Within harmonic transition-state theory on r²SCAN+rVV10//rev-vdW-DF2, the reaction CCHCHCHCHC* → CCHCHCCHC* + H* on Si-terminated C54-TiSi2(111) (remark: the same calculation in rev-vdW-DF2 missed its lab check on barriers; the surface itself rearranges; the barrier may be far too high, as the path may not begin at the reactant's lowest pose) is found to have a log10 of the forward rate coefficient in s⁻¹ at 200 °C of 0.6, a log10 of the forward rate coefficient in s⁻¹ at 300 °C of 2.7, a log10 of the forward rate coefficient in s⁻¹ at 400 °C of 4.2 and a 300 °C reverse rate constant per site at unit coverages, log10(k/s⁻¹) of 0.5.